{"formula": "lone Cu adatom on the Zn-alloyed Mo(110) surface, with Zn in 25% of top-layer sites", "xc": "r2SCAN+rVV10", "remark": "the added element's arrangement is assumed", "energy change when the adatom swaps with a surface atom [eV]": -0.144}
{"formula": "lone Mo adatom on the In-alloyed W(110) surface, with In in 25% of top-layer sites", "xc": "r2SCAN+rVV10", "remark": "the added element's arrangement is assumed", "energy change when the adatom swaps with a surface atom [eV]": -1.211}
{"formula": "lone Mo adatom on the Mg-alloyed Cu(100) surface, with Mg in 25% of top-layer sites", "xc": "r2SCAN+rVV10", "remark": "the adatom is metastable, as it's lower once it enters or rearranges the surface; the added element's arrangement is assumed", "energy change when the adatom swaps with a surface atom [eV]": -0.810}
{"formula": "lone Co adatom on the Al-alloyed Ta(110) surface, with Al in 25% of top-layer sites", "xc": "r2SCAN+rVV10", "remark": "the added element's arrangement is assumed", "energy change when the adatom swaps with a surface atom [eV]": -0.297}
{"formula": "single Pt atom adsorbed on Al(111)", "xc": "r2SCAN+rVV10", "energy change when the adatom swaps with a surface atom [eV]": -0.825}
{"formula": "a single Ru adatom on Ru(0001) with Bi in a quarter of its top layer", "xc": "DFT (PBEsol)", "remark": "the clean slab's structure differs between functionals; the added element's arrangement is assumed", "energy change when the adatom swaps with a surface atom [eV]": -2.685}
{"formula": "a single Ru adatom on one layer of pseudomorphic Cu on Rh(111)", "xc": "DFT (PBEsol)", "remark": "the adatom is metastable, as it's lower once it enters or rearranges the surface; it's partly embedded in the top layer; functionals disagree on its spin; the added element's arrangement is assumed", "energy change when the adatom swaps with a surface atom [eV]": -1.149}